{"formula": "RbCuBr3", "sg": "Pbcn", "case": "(010) surface, 12.2 Å film", "xc": "PBEsol", "remark": "not the ground state", "total magnetic moment per atom [μB/atom]": 0.18}
{"formula": "thortveitite-type Mn2P2O7", "sg": "C2/m", "xc": "PBEsol", "remark": "not the ground state", "total magnetic moment per atom [μB/atom]": 0.91}
{"formula": "FeAs2", "case": "film, in (100) orientation,, thickness ~10 Å, Sb replacing the outermost As atoms", "xc": "PBEsol", "total magnetic moment per atom [μB/atom]": 0.17}
{"formula": "rutile VO2", "xc": "optB86b-vdW+U", "total magnetic moment per atom [μB/atom]": 0.33}
{"formula": "Fe2Ni", "sg": "P-3m1", "xc": "PBEsol", "total magnetic moment per atom [μB/atom]": 1.97}
{"formula": "NiFe", "sg": "C2/m, no. 12", "case": "(100) surface, film 8.3 angstroms in thickness", "xc": "r2SCAN", "total magnetic moment per atom [μB/atom]": 1.82}
{"formula": "MgMnS2", "sg": "Cm, no. 8", "xc": "SCAN", "remark": "not the ground state", "total magnetic moment per atom [μB/atom]": 1.25}
{"formula": "CrF2", "sg": "P2_1/c, no. 14", "case": "(001) surface, film 4.7 angstroms in thickness", "xc": "r2SCAN", "total magnetic moment per atom [μB/atom]": 1.33}
{"formula": "MoSn2S6", "sg": "C2/m, no. 12", "case": "nanosheet, layer count 2", "xc": "vdW-DF", "total magnetic moment per atom [μB/atom]": 0.00}
{"formula": "CoCu", "sg": "P-6m2, no. 187", "case": "(11-20) surface, film 6.1 angstroms in thickness", "xc": "PW91", "total magnetic moment per atom [μB/atom]": 0.86}
{"formula": "2H-VTe2", "sg": "P63/mmc", "xc": "LDA", "total magnetic moment per atom [μB/atom]": 0.27}
{"formula": "NiAg3", "case": "film, in (111) orientation,, thickness ~9 Å, Pt replacing the outermost Ag atoms", "xc": "LDA (VWN)", "total magnetic moment per atom [μB/atom]": 0.17}
{"formula": "Fe3Co2Pt", "sg": "Cmmm, no. 65", "xc": "PBEsol", "total magnetic moment per atom [μB/atom]": 1.85}
{"formula": "FeRh", "case": "(110) film, about 10 Å thick, with Al for the outermost Fe", "xc": "PBE", "total magnetic moment per atom [μB/atom]": 1.28}
{"formula": "FeNiB", "sg": "Fmmm, no. 69", "xc": "LDA", "total magnetic moment per atom [μB/atom]": 0.63}
{"formula": "L12 Pd3Fe", "experiment": "saturation moment per atom 1.09 μB (Cu3Au type, 0 K, ordered state)", "xc": "revPBE", "total magnetic moment per atom [μB/atom]": 1.07}
{"formula": "B2 CoFe", "experiment": "saturation moment per atom 2.4 μB (nearly complete atomic order)", "xc": "r2SCAN", "total magnetic moment per atom [μB/atom]": 2.42}
{"formula": "TiTaO4", "sg": "P2_1/c, no. 14", "xc": "PBE", "total magnetic moment per atom [μB/atom]": 0.16}
{"formula": "CoNiCu", "sg": "I4mm, no. 107", "xc": "PBE", "total magnetic moment per atom [μB/atom]": 0.74}
{"formula": "fcc Co", "case": "(111) surface, film 12.2 angstroms in thickness", "xc": "PBE", "total magnetic moment per atom [μB/atom]": 1.65}
{"formula": "CoMg2Zn2O5", "sg": "Imm2, no. 44", "xc": "LDA", "total magnetic moment per atom [μB/atom]": 0.30}
{"formula": "MnSe", "sg": "P6_3/mmc, no. 194", "case": "(10-10) surface, film 9.8 angstroms in thickness", "xc": "LDA", "remark": "not the ground state", "total magnetic moment per atom [μB/atom]": 1.92}
{"formula": "Cu4Mn2SiGeS8", "sg": "Pm, no. 6", "xc": "LDA", "total magnetic moment per atom [μB/atom]": 0.62}
{"formula": "CaCo2As2", "sg": "I4/mmm, no. 139", "case": "(101) surface, film 3.7 angstroms in thickness", "xc": "LDA", "total magnetic moment per atom [μB/atom]": 0.00}
{"formula": "TiCrBr6", "case": "nanosheet", "xc": "PBEsol", "total magnetic moment per atom [μB/atom]": 0.50}
{"formula": "Na2CoSnO4", "sg": "C2/m, no. 12", "case": "(010) surface, film 4.7 angstroms in thickness", "xc": "PBE", "total magnetic moment per atom [μB/atom]": 0.46}
{"formula": "TiVO4", "sg": "Cmmm", "case": "(100) surface, 6.4 Å film", "xc": "PBEsol", "total magnetic moment per atom [μB/atom]": 0.17}
{"formula": "SbTiO3", "sg": "R3m, no. 160", "case": "(11-20) surface, film 5.6 angstroms in thickness", "xc": "r2SCAN", "total magnetic moment per atom [μB/atom]": 0.20}
{"formula": "ReAg2Cl6", "sg": "R-3, no. 148", "xc": "rev-vdW-DF2", "total magnetic moment per atom [μB/atom]": 0.33}
{"formula": "FeCo2", "sg": "P-3m1, no. 164", "case": "(0001) surface, film 12.1 angstroms in thickness", "xc": "PBEsol", "total magnetic moment per atom [μB/atom]": 1.93}
{"formula": "HfTiV2O8", "sg": "Cm, no. 8", "xc": "PBEsol", "total magnetic moment per atom [μB/atom]": 0.17}
{"formula": "FeCoNi", "sg": "P3m1, no. 156", "case": "(11-20) surface, film 5.0 angstroms in thickness", "xc": "PBE", "total magnetic moment per atom [μB/atom]": 1.77}